| Crystal | Space group | Theory | Remark | B/G | Longitudinal sound velocity [km s⁻¹] | Shear-wave speed cs [km s⁻¹] | Average elastic wave velocity vm [km s⁻¹] | Debye temp. [K] | Minimal lattice thermal conductivity (k_min) [W/(m·K)] |
|---|---|---|---|---|---|---|---|---|---|
| rhombohedral BaY2Pt9 | R-3m | r2SCAN | metallic, and in good metals electrons carry most of the heat | 2.92 | 4.05 | 1.97 | 2.21 | 247 | 0.63 |